Computed values

4H-SiC in P63mc, Zn on C's site, 4H polytype, hexagonal (h) C site, charge -1, 1 unpaired electron, no free-carrier scattering, 1e20 defects/cm³, averaged over directions | PBEsol (partly with r²SCAN force constants) + T-matrix and Boltzmann transport (remark: the same calculation in r2SCAN missed its lab check on dopants that give free carriers; leaves out scattering by the defect's spin or reorientation; rough, as its electronic state depends on the k-points; sensitive to a small gap between the defect's levels) | lattice thermal conductivity at 300 K (with only the defect's mass change): 206 W/(m K)